Calculated properties

At the rev-vdW-DF2 level, an ordered monolayer of the thiol C4H10S (R-SH → RS* + H*, R = butyl, H* on a surface anion) on bare rutile TiO2(110) (remark: this kind of calculation missed its lab check; sensitive to the slab's thickness; at one density or more, not every molecule is bonded to the surface; at one density or more, protons moved, so the layer isn't quite the equation's product) shows a packing density with the lowest energy per molecule (out of 2.61, 3.49 and 5.23) of 3.49 molecules/nm². According to DFT-LDA, antipolar orthorhombic Pbca Hf0.5Zr0.5O2 with a lead cation fraction of 3.12% and a compensating oxygen-vacancy concentration of 1.56% of O sites (unstressed, disorder represented by a single Zr16Hf15PbO63 quasirandom cell) (remark: not checked against measurements) has an energy relative to the polar Pca21 phase of -12.1 meV per formula unit. At the optB86b-vdW on r2SCAN geometries level, Mo solute in Zr [P63/mmc] (remark: the same calculation in r2SCAN missed its lab check on differences between solutes; this route is in doubt) shows an equilibrium activation energy of diffusion by vacancies, from its most stable site of 2.59 eV. At the GGA-PBEsol level, polar orthorhombic ZrO2 with Ti substituting for 6.25% of the cations (in-plane lattice fixed to the polar phase's (001) plane at -3% biaxial strain, most stable orientation of this phase, one Zr30Ti2O64 special quasirandom structure) (remark: not checked against measurements) shows an energy relative to the polar Pca21 film of -57.3 meV per formula unit. According to PBE0-D3(BJ)//ωB97X-D3(BJ), electron attachment to an isolated Si3H8 molecule with dissociation into neutral Si2H5 and the SiH3⁻ anion (remark: not checked against measurements) has a thermochemical threshold energy at 0 K of 1.80 eV. At the PBEsol ΔSCF on r2SCAN+rVV10 geometries level, an N atom (bonded to 2 C and Hf; one of 2 alike) of intact adsorbed Hf(NMe2)4 on pristine NiAl(110) (adsorbed at a surface density of 1.08 × 10¹⁴ per cm²) (remark: its lab check passed, but had no case like this; the hole is probably overscreened in this small cell) shows a core-level N 1s binding energy (from the Fermi level, calibrated to one measured line) of 398.30 eV. At the transition-state theory with Eckart tunneling on r2SCAN-D4//ωB97X-D3(BJ) level, the gas-phase ligand exchange via proton transfer NbF5 + CH3CH(CH3)OH → Nb(CH3CH(CH3)O)F4 + HF (remark: the same calculation in ωB97M-V missed its lab check on rates; overstated, as the saddle lies below the reactants) shows a log10 of the rate constant in cm³ molecule⁻¹ s⁻¹ (100 °C, high-pressure limit) of -13.1, a log10 of the rate constant in cm³ molecule⁻¹ s⁻¹ (200 °C, high-pressure limit) of -13.5, a log10 of the rate constant in cm³ molecule⁻¹ s⁻¹ (300 °C, high-pressure limit) of -13.8 and a log10 of the rate constant in cm³ molecule⁻¹ s⁻¹ (400 °C, high-pressure limit) of -13.9. According to RPBE//r2SCAN+rVV10, the etch step (*Si)(*SiH)SiF2 + HF(g) + HF(g) → (*SiH)SiF3 + *SiH + HF(g) (HF breaking the Si-Si back bond, with a second HF as the proton's relay; once the site has reacted with 1 HF) on (110) surface of silicon with every outermost atom terminated by a single hydrogen atom (1.25 nm² supercell) (remark: not checked against measurements) has a co-adsorption energy of both molecules before reaction (negative if bound) of -0.31 eV, a reaction energy (from the separated reactants to the separated products) of -1.85 eV, a reaction energy (from the separated reactants to the adsorbed products, before desorption) of -1.64 eV and a desorption energy of the gaseous product of -0.22 eV. At the RPBE//rev-vdW-DF2 level, the reaction CH3* → CH2* + H* on Mo(321) shows an activation barrier from the adsorbed reactant of 0.94 eV. At the r2SCAN-D4/SMD//B3LYP-D4 level, the aqueous cleavage of the Ge-H bond of Ge(GeH3)F2-H (a cluster model of germanium) by HF (3 further explicit waters, etchant at 1 mol/L, associative path) (remark: this method missed its lab check) shows a Gibbs energy of the reactant complex relative to the separated reactants (25 °C) of 24.7 kJ/mol, a Gibbs energy of the first transition state relative to the separated reactants (Ge-F forms and H transfer, 25 °C) of 22.4 kJ/mol, a Gibbs energy of the intermediate relative to the separated reactants (adduct, 25 °C) of 20.9 kJ/mol, a Gibbs energy of the second transition state relative to the separated reactants (Ge-H breaks and H transfer, 25 °C) of 90.8 kJ/mol and a Gibbs energy of the product complex relative to the separated reactants (25 °C) of -11.1 kJ/mol. According to r2SCAN meta-GGA, an O atom (bonded to 3 In and 1 Ga; 3.58 Å from the defect) at an O vacancy (charge 0; the missing O was bonded to 4 In; nearest metals In at 1.7 Å, In at 2.1 Å, In at 2.5 Å, In at 2.6 Å and Ga at 3.8 Å) in indium gallium oxide (amorphous, 1 In per 1 Ga) (remark: such values missed their lab check; a learned potential made the glass; includes a lasting rearrangement of the glass) has a quadrupole coupling C_Q of ¹⁷O of 1.38 MHz and a field-gradient asymmetry η of 0.45. According to r2SCAN meta-GGA, Co at the Σ11 (113)[1-10] symmetric tilt grain boundary of fcc Cu (substitutional at the most compressed Cu site, one solute per 0.85 nm²) (remark: this method missed its lab check) has a segregation energy from a substitutional site in bulk Cu (negative if bound) of 0.00 eV. According to r2SCAN+rVV10, a free-standing (001) film of 4 cation layers cut from monoclinic (P21/c) HfO2 (bare) (remark: not checked against measurements; the k-mesh can miss a band edge) has an ionisation energy (mean of both faces) of 7.41 eV, an electron affinity (mean of both faces) of 3.21 eV and a calculated band gap (counting any surface states) of 4.19 eV. According to RPBE, substitutional W on the Al site at the Σ3 (111)[1-10] symmetric tilt grain boundary of CsCl-type IrAl (one solute per 0.62 nm² of boundary area) (remark: not checked against measurements; the fracture surfaces are metastable) has a Rice-Wang change in the work of separation per solute atom (negative if embrittling) (solute at its most stable site on either fracture surface) of 0.24 eV. At the PBEsol at r2SCAN's lattice level, a pair made of an interstitial hydrogen atom and a nitrogen vacancy in GaN (q = +2, C3v) (remark: the H fills the vacancy) shows a mean distance from H to 3 Ga neighbours (for the defect's H, 72-site cell, one k-point) of 2.094 Å. At the r2SCAN+rVV10 level, Sr4Ti3O10 (Ruddlesden-Popper) ((001) film at -3% biaxial strain, space group Cmce, the ideal Ruddlesden-Popper cell's axes a ≤ b) (remark: not checked against measurements; the Ruddlesden-Popper cell can't hold tilts that may lower it) shows a lattice constant a of 3.777 Å, a lattice constant b of 3.777 Å, a lattice constant c of 28.816 Å, a volume per formula unit of 205.49 Å³ and a mean bond angle at the anions that join octahedra of 169.1 degrees. According to ωB97M-V/SMD//B3LYP-D4 with no outer waters, the aqueous conversion of [Cu(C3H6NO3)(H2O)2] (distorted seesaw, singlet, ligand bound by 1 alcohol OH and 1 amine N, protonated at coordinated alcohol O) to [Cu(C3H6NO3)(H2O)3] (tetrahedral, singlet, ligand bound by 1 amine N, protonated at alcohol O) (balanced by liquid water; ligand, in any protonation state: L-serinate) (remark: not checked against measurements; a structure keeps a stray imaginary mode) has a standard Gibbs energy change at 25 °C of 15.7 kJ/mol. According to r2SCAN ΔSCF on r2SCAN+rVV10 geometries, a C atom (in a molecule with no bond to the surface; bonded to 3 H and N; one of 4 alike) of intact adsorbed Zr(NEtMe)4 on amorphous SiO2 with a surface Si-CH3 density of 4.1 nm⁻² (adsorbed at a surface density of 0.69 × 10¹⁴ per cm²) (remark: not checked against measurements; one small patch, and a learned potential made the glass) has a core-level C 1s binding-energy shift (relative to C bonded to 3 H and N in gaseous Zr(NEtMe)4) of -0.83 eV, an initial-state part of the C 1s shift (relative to C bonded to 3 H and N in gaseous Zr(NEtMe)4) of -0.37 eV and a final-state (screening) part of the C 1s shift (relative to C bonded to 3 H and N in gaseous Zr(NEtMe)4) of -0.46 eV. According to r2SCAN meta-GGA, interstitial Na in TaSi2 [P6222] (remark: not checked against measurements; it pushes an atom of Si off its site) has a solution energy (against bulk Na) of 6.74 eV. According to r2SCAN+rVV10, one Ar atom in Ta2O5 with an amorphous structure (remark: not checked against measurements; a learned potential made the glass) has a solution energy at the lowest site (from the free gas, negative if bound, median over 5 cells) of 0.17 eV and a solution energy at the lowest site with zero-point energy (from the free gas, negative if bound, median over 5 cells) of 0.19 eV. According to PBEsol on HSE06 geometries, an N vacancy (charge -1; 1.5 Å into the amorphous Si3N4 from the interface at the Ga face (0001) of GaN; nearest its centre are H at 1.2 Å, Si at 1.5 Å and Si at 1.8 Å) in a stack of Si3N4 on the polar faces of GaN (remark: atoms' shifts narrowly missed their lab check; one small model of the interface; a bond of the stack has broken) has an initial-state N 1s binding-energy shift caused by the defect (one atom 2.8 Å from the defect's centre) of -0.30 eV, an initial-state N 1s binding-energy shift caused by the defect (one atom 3.0 Å from the defect's centre) of -0.37 eV, an initial-state Ga 2p binding-energy shift caused by the defect (one atom 3.1 Å from the defect's centre) of -0.57 eV, an initial-state N 1s binding-energy shift caused by the defect (one atom 3.1 Å from the defect's centre) of -0.73 eV, an initial-state N 1s binding-energy shift caused by the defect (one atom 3.3 Å from the defect's centre) of -0.50 eV and an initial-state Ga 2p binding-energy shift caused by the defect (one atom 3.4 Å from the defect's centre) of -0.30 eV. At the r2SCAN ΔSCF level, a Ga atom (with a share of the trapped electrons; neighbours O at 1.90, 1.92 and 1.95 Å; nearest metal Ga at 2.40 Å; 1.79 Å from the defect) at an O vacancy holding one H (charge -1; as H on metal; the missing O was bonded to 3 Ga; nearest metals Ga at 1.6 Å, Ga at 1.8 Å, Ga at 2.1 Å, Ga at 3.4 Å and Ga at 3.6 Å) in a-InGaZnO (In:Ga:Zn = 1:3:2) (remark: not checked against measurements; a learned potential made the glass; metals trap two of the electrons, and in HSE06 such forms are almost never as stable as charge +1; without the cell's charged background, about 0.2 eV higher per unit of positive charge) shows a core-level Ga 2p binding-energy shift (relative to its element's mean in the defect-free film) of -0.57 eV. According to ωB97M-V/SMD//B3LYP-D4 with 12 explicit outer waters, the aqueous half-reaction [VOF3(H2O)2] + H⁺ + e⁻ ⇌ [VF3(OH)(H2O)2] (remark: the method's mean absolute error on like measurements is 0.19 V; a species often fell apart among outer waters) has a standard reduction potential vs SHE of 0.95 V. According to GGA-PBEsol, oxygen-doped wurtzite Ga0.75Sc0.25N (6.25% of the anion sites) with 2.08% compensating cation vacancies (fully relaxed, one Ga35Sc12N45O3 SQS, lowest unconstrained polarization switching pathway found for 48 f.u.) (remark: not checked against measurements) has a switching barrier of 86.9 meV per formula unit.